Simulation summary

Q: What does r2SCAN give for Sr2SnTiO6 (Pmm2)?
A: The formation energy is -2.98 eV per atom.

Task: estimate the PBE result for Lu3ScAg4 (#229).
Answer: formation energy -0.31 eV per atom